According to PET-OMat-S (machine-learned potential), tetragonal V3Nb2Al [#123] has a Hill-averaged shear modulus G_H of 24.14 GPa, an aggregate Young's modulus Y (VRH) of 68.80 GPa, a single-crystal elastic constant C11 of 221.5 GPa, a single-crystal elastic constant C12 of 130.1 GPa, a single-crystal elastic constant C13 of 111.0 GPa and a single-crystal elastic constant C33 of 232.2 GPa. At the r2SCAN meta-GGA level, tetragonal AuAlGeSe4 [#82] shows a Hill-averaged shear modulus G_H of 20.59 GPa, an aggregate Young's modulus Y (VRH) of 52.86 GPa, a single-crystal elastic constant C11 of 57.86 GPa, a single-crystal elastic constant C12 of 27.90 GPa and a single-crystal elastic constant C13 of 33.59 GPa. At the rev-vdW-DF2 level, rhombohedral SnPb3O6 [#146] shows a Hill-averaged shear modulus G_H of 24.81 GPa, an aggregate Young's modulus Y (VRH) of 64.72 GPa, a single-crystal elastic constant C11 of 150.7 GPa, a single-crystal elastic constant C12 of 79.50 GPa and a single-crystal elastic constant C13 of 45.26 GPa. At the MACE-MPA-0 (machine-learned potential) level, Gd2Au2In [P4/mbm] shows a Hill-averaged shear modulus G_H of 31.24 GPa, an aggregate Young's modulus Y (VRH) of 82.81 GPa, a single-crystal elastic constant C11 of 111.0 GPa, a single-crystal elastic constant C12 of 65.87 GPa, a single-crystal elastic constant C13 of 62.73 GPa and a single-crystal elastic constant C33 of 106.8 GPa. At the PET-OMat-S (machine-learned potential) level, TbPtP [F-43m] shows a Hill-averaged shear modulus G_H of 15.33 GPa, an aggregate Young's modulus Y (VRH) of 44.07 GPa, a single-crystal elastic constant C11 of 161.5 GPa, a single-crystal elastic constant C12 of 96.39 GPa, a single-crystal elastic constant C44 of 8.76 GPa and a Poisson's ratio (Hill) of 0.438. At the MACE-MPA-0 (machine-learned potential) level, YSc2GaC [P4/mmm] shows a Hill-averaged shear modulus G_H of 72.83 GPa, an aggregate Young's modulus Y (VRH) of 173.4 GPa, a single-crystal elastic constant C11 of 200.0 GPa, a single-crystal elastic constant C12 of 54.57 GPa, a single-crystal elastic constant C13 of 37.33 GPa and a single-crystal elastic constant C33 of 183.3 GPa. At the MACE-MPA-0 (machine-learned potential) level, KNaZnO2 [C2/m] shows a Hill-averaged shear modulus G_H of 26.39 GPa, an aggregate Young's modulus Y (VRH) of 66.11 GPa, a Poisson's ratio (Hill) of 0.253, a longitudinal wave speed c_L in a polycrystal of 4.875 km/s, a transverse wave speed c_T in a polycrystalline solid of 2.804 km/s and a Debye temperature derived from elastic moduli of 369.6 K. According to PET-OMat-S (machine-learned potential), hexagonal InTa3Bi5 [#191] has a Hill-averaged shear modulus G_H of 13.41 GPa, an aggregate Young's modulus Y (VRH) of 35.59 GPa, a single-crystal elastic constant C11 of 119.6 GPa, a single-crystal elastic constant C12 of 60.92 GPa, a single-crystal elastic constant C13 of 17.21 GPa and a single-crystal elastic constant C33 of 18.60 GPa. At the PET-OMat-S (machine-learned potential) level, rhombohedral Au3NbS3Se [#160] shows a Hill-averaged shear modulus G_H of 15.85 GPa, an aggregate Young's modulus Y (VRH) of 41.19 GPa, a single-crystal elastic constant C11 of 53.48 GPa, a single-crystal elastic constant C12 of 22.18 GPa, a single-crystal elastic constant C13 of 25.95 GPa and a single-crystal elastic constant C33 of 52.09 GPa. At the MACE-MPA-0 (machine-learned potential) level, orthorhombic Ga2Al4AsSb5 [#25] shows a Hill-averaged shear modulus G_H of 26.17 GPa, an aggregate Young's modulus Y (VRH) of 67.44 GPa, a Poisson's ratio (Hill) of 0.289, an empirical Vickers hardness estimate of 3.951 GPa, a longitudinal wave speed c_L in a polycrystal of 4.433 km/s and a transverse wave speed c_T in a polycrystalline solid of 2.416 km/s. According to GGA-PBEsol, Cd2ZnSe3 [P3m1] has a Hill-averaged shear modulus G_H of 18.03 GPa, an aggregate Young's modulus Y (VRH) of 48.77 GPa, a single-crystal elastic constant C11 of 81.67 GPa, a single-crystal elastic constant C12 of 40.99 GPa and a single-crystal elastic constant C13 of 38.61 GPa. At the r2SCAN meta-GGA level, CsKS [Pnma] (on the lattice of RbKS) shows a Hill-averaged shear modulus G_H of 10.81 GPa, an aggregate Young's modulus Y (VRH) of 28.63 GPa, a Poisson's ratio (Hill) of 0.325, a longitudinal wave speed c_L in a polycrystal of 3.463 km/s and a transverse wave speed c_T in a polycrystalline solid of 1.764 km/s. According to PET-MAD-S 1.6 (machine-learned potential), cubic Cs2KAsF6 [#225] has a Hill-averaged shear modulus G_H of 17.65 GPa, an aggregate Young's modulus Y (VRH) of 45.58 GPa, a single-crystal elastic constant C11 of 73.78 GPa, a single-crystal elastic constant C12 of 17.60 GPa, a single-crystal elastic constant C44 of 12.82 GPa and a Poisson's ratio (Hill) of 0.291. According to GGA-PBEsol, cubic Ba2UNiO6 [#225] has a Hill-averaged shear modulus G_H of 56.16 GPa, an aggregate Young's modulus Y (VRH) of 147.2 GPa, a single-crystal elastic constant C11 of 202.7 GPa, a single-crystal elastic constant C12 of 92.49 GPa, a single-crystal elastic constant C44 of 56.86 GPa and a largest single-site spin moment (m_max) of 1.460 μB. According to SevenNet-l3i5 (machine-learned potential), trigonal LaYCu2O4 [#164] has a Hill-averaged shear modulus G_H of 26.72 GPa, an aggregate Young's modulus Y (VRH) of 74.00 GPa, a single-crystal elastic constant C11 of 145.2 GPa, a single-crystal elastic constant C12 of 64.16 GPa, a single-crystal elastic constant C13 of 84.86 GPa and a single-crystal elastic constant C33 of 245.5 GPa. According to SevenNet-0 (machine-learned potential), tetragonal Sr2ZrO2S2 [#139] has a Hill-averaged shear modulus G_H of 47.16 GPa, an aggregate Young's modulus Y (VRH) of 120.6 GPa, a single-crystal elastic constant C11 of 197.2 GPa, a single-crystal elastic constant C12 of 78.59 GPa, a single-crystal elastic constant C13 of 41.45 GPa and a single-crystal elastic constant C33 of 129.6 GPa. According to PET-OMat-S (machine-learned potential), rhombohedral Y2Ru3Li [#166] has a Hill-averaged shear modulus G_H of 22.58 GPa, an aggregate Young's modulus Y (VRH) of 63.61 GPa, a single-crystal elastic constant C11 of 173.1 GPa, a single-crystal elastic constant C12 of 152.2 GPa, a single-crystal elastic constant C13 of 64.80 GPa and a single-crystal elastic constant C33 of 158.3 GPa. According to r2SCAN meta-GGA, TiRh3B [Pm-3m] has a Hill-averaged shear modulus G_H of 104.2 GPa, an aggregate Young's modulus Y (VRH) of 272.7 GPa, a single-crystal elastic constant C11 of 441.4 GPa, a single-crystal elastic constant C12 of 134.9 GPa, a single-crystal elastic constant C44 of 80.13 GPa and a Poisson's ratio (Hill) of 0.308. At the MACE-MPA-0 (machine-learned potential) level, tetragonal MnFe2MgN [#123] shows a Hill-averaged shear modulus G_H of 73.82 GPa, an aggregate Young's modulus Y (VRH) of 186.7 GPa, a single-crystal elastic constant C11 of 255.4 GPa, a single-crystal elastic constant C12 of 106.5 GPa, a single-crystal elastic constant C13 of 61.62 GPa and a single-crystal elastic constant C33 of 228.8 GPa. According to MACE-MPA-0 (machine-learned potential), MgPb3SnTe5 [R-3m] (R3m order with 14% unlike pairs) has a Hill-averaged shear modulus G_H of 20.50 GPa, an aggregate Young's modulus Y (VRH) of 52.32 GPa, a highest Γ-point phonon frequency of the simulation cell of 192.5 cm⁻¹, an energy per atom referenced to the R3m-ordered phase with 29% unlike pairs of 1.756 meV/atom, a Poisson's ratio (Hill) of 0.276 and a longitudinal wave speed c_L in a polycrystal of 3.073 km/s. According to MACE-MPA-0 (machine-learned potential), hexagonal Hf6AlGaP [#174] has a Hill-averaged shear modulus G_H of 56.81 GPa, an aggregate Young's modulus Y (VRH) of 148.4 GPa, a single-crystal elastic constant C11 of 204.0 GPa, a single-crystal elastic constant C12 of 83.62 GPa, a single-crystal elastic constant C13 of 107.3 GPa and a single-crystal elastic constant C33 of 148.9 GPa. According to MACE-MPA-0 (machine-learned potential), hexagonal YPt3B2 [#191] has a Hill-averaged shear modulus G_H of 95.69 GPa, an aggregate Young's modulus Y (VRH) of 249.9 GPa, a single-crystal elastic constant C11 of 336.2 GPa, a single-crystal elastic constant C12 of 129.9 GPa, a single-crystal elastic constant C13 of 163.2 GPa and a single-crystal elastic constant C33 of 351.0 GPa. At the EAM (force field) level, orthorhombic NiPt2Cu3 [#47] shows a Hill-averaged shear modulus G_H of 48.62 GPa, an aggregate Young's modulus Y (VRH) of 132.8 GPa, a Poisson's ratio (Hill) of 0.366, a longitudinal wave speed c_L in a polycrystal of 3.973 km/s, a transverse wave speed c_T in a polycrystalline solid of 1.829 km/s and a Debye temperature derived from elastic moduli of 266.6 K. According to MACE-MPA-0 (machine-learned potential), rhombohedral SnBi2PbO6 [#146] has a Hill-averaged shear modulus G_H of 14.68 GPa, an aggregate Young's modulus Y (VRH) of 40.86 GPa, a single-crystal elastic constant C11 of 100.8 GPa, a single-crystal elastic constant C12 of 74.20 GPa, a single-crystal elastic constant C13 of 42.45 GPa and a single-crystal elastic constant C33 of 70.39 GPa.